First-principles data

At the r²SCAN level, a neutral molybdenum-on-tungsten antisite (8-fold site) in Ta₂W₃Mo₂ [C2/m] (cell size N_atoms = 28) shows a mean outward relaxation of the nearest neighbours around the defect of -0.004 Å and a largest atomic shift in the host crystal of 0.008 Å. According to r²SCAN, a neutral Al-on-Au antisite (4-fold site) in LaAu4ZnAl2 [R-3m] (32-atom cell) has a mean outward relaxation of the nearest neighbours around the defect of 0.141 Å and a largest atomic shift in the host crystal of 0.264 Å.